Simulation summary

amorphous Al2O3 with 7.2 OH per nm², reaction O-H* + MoO2Cl2 → O-MoO2Cl* + HCl at a full inhibitor layer of CF3C2H4SH (bound by CF3C2H4SH + OH* → C3H4SF3* + H2O; 2.7 per nm²), 1.11 nm² cell by r²SCAN+rVV10 (remark: an unconfirmed saddle; one patch of a glass that a learned potential made; the slab has a lower form) -> d(H–Cl) of the reacting pair at the TS 1.38 Å, d(Mo–O) of the reacting pair at the TS 2.07 Å, d(O–H) of the reacting pair at the TS 1.58 Å, d(Mo–Cl) of the reacting pair at the TS 2.67 Å
gaseous TeH(NEtMe), name: (ethylmethylamido)hydridotellurium by ωB97X-D3(BJ) -> q_Hirshfeld(Te) 0.12 e, Hirshfeld net atomic charge of the lone H substituent at the central Te -0.02 e, Hirshfeld charge of the ethylmethylamido group -0.10 e
cleavage of adsorbed N2H4 into 2 surface-bound NH2 fragments on the (111) surface of rhodium already carrying 1.9 acetylacetonate groups per square nanometer, 1.57 nm² cell, acac: acetylacetonate by harmonic transition-state theory on rev-vdW-DF2 (remark: this method missed its lab check on clean surfaces' barriers; any barrier to entering the layer is left out) -> log10 γ (reaction probability per gas-phase collision with the surface, no blocking by the layer, 300 °C) 0.0
HfO2 in the tetragonal P42/nmc structure with La replacing 6.25% of the cations, charge-balanced by vacancies on 1.56% of the O sites, epitaxially strained to the (001) plane of the polar phase at -2% biaxial strain, in its own lowest-energy orientation, single Hf30La2O63 SQS by r²SCAN+rVV10 (remark: not checked against measurements; the tetragonal cell is distorted, and is tetragonal only on average) -> orientationally averaged ε∞ 4.71
α-cristobalite SiO2(101) with 4.9 single silanols per nm², Si atom (in C3H9Si; bonded to 3 C, and to O of the surface) of the adsorbed product of the step O-H* + SiMe3Cl → O-SiMe3* + HCl, coverage 0.61 per nm² by r²SCAN+rVV10 (remark: the product may have lower forms) -> Si–C bond length 1.86 Å, interatomic distance of the Si-O bond (adsorbate to substrate) 1.66 Å, vertical distance above the highest heavy atom of the adsorbate-free surface 1.3 Å
gas-phase reaction GeH3(NMe2) → GeH2(NMe2) + H by ωB97M(2)//PBE0-D3(BJ) -> bond dissociation enthalpy at 298 K 335.3 kJ mol⁻¹
Be-doped rock-salt MgO (4 Be replacing Mg in 16 formula units), single SQS, (001) film under 0% biaxial strain, space group P1 by DFT-PBEsol (remark: not checked against measurements) -> deformation energy vs. the unstressed lattice 0.0 meV per formula unit, ½(σ11 + σ22) in the film plane (positive when tensile) 0.0 GPa
1st TS of Si-Ge scission in SiGe wet etching (etchant HF, water solvent, cluster model Si(GeH3)2F-GeH3), 3 further explicit waters, etchant at 1 mol/L, associative path; at this point: Si-F forms and 2 H transfers by ωB97M-V/SMD//B3LYP-D4 -> Si-Ge Wiberg bond order (bond to the leaving group) 0.96, net atomic charge of the silicon centre from intrinsic atomic orbitals 0.69 e, partial charge on the leaving germanium from intrinsic atomic orbital analysis 0.22 e, Wiberg index for the partially formed Si-F bond 0.17